Calculated properties

formula; system; method; remark; result
O_i near the a-HfO2/a-In2O3 interface; a-In2O3 side, 1.4 Å from interface 1, nearest neighbors 2 In and 1 O (q = +2), 4 In (q = -2); HSE06; "one site in one model; this method missed its lab check"; isotropic HFCC (17O) of the atom with the largest spin population, charge state -1 -53.9 MHz
Ni atom inserted into amorphous Si2N2O; in charge state +2, EF = (E_VBM + E_CBM)/2, averaged over the most favourable site per cell; r2SCAN+rVV10 on r2SCAN geometries; "not checked against measurements; a learned potential made the glass; the guest binds to a flaw of the glass in some cells"; "E_sol (ref. bulk Ni) 3.52 eV; solution energy with a gas-phase Ni atom as reference -1.33 eV"